Calculations on a TaB2(10-12)/AuSn4(001) junction with r2SCAN+rVV10 yield a work of separation of 2.49 J/m2, a shortest interatomic distance across the interface of 2.55 Å and a contact potential of 0.00 eV.
With r2SCAN+rVV10, we obtain for I-42d MgSiAs2(100) on Fm-3m K2PdCl6(111) a work of separation of 1.12 J/m2, a shortest interatomic distance across the interface of 2.10 Å and an interface dipole of -1.05 eV.